Computed values

L21-Ni2TiAl was studied in PBEsol, where its rise of pressure for each kelvin at fixed volume and 300 K by PBEsol equals 5.88 MPa/K.